- 3C-SiC in F-43m, No. 216, Ni substitutional on Si, 3C polytype, charge -1, spin 3/2, about Td symmetry, nucleus: Si with 4 C at 1.85 to 1.90 Å, 3.07 Å from the atom with the most spin, mean of 12 alike: HSE06 (remark: the isotropic part lacks core polarization) isotropic ²⁹Si hyperfine coupling a -0.14 MHz, axial ²⁹Si hyperfine coupling b (A∥ = a + 2b) -0.40 MHz